r²SCAN gives the titanium niobium ruthenium nitride Ti₂NbRuN₄ (space group P6̄m2, no. 187) a volume of 10 Å³ per atom.
MACE-MPA-0 (machine-learned potential) predicts that Cu2HgSiSeTe3 (space group Cm) has a formation energy of -0.2 eV per atom.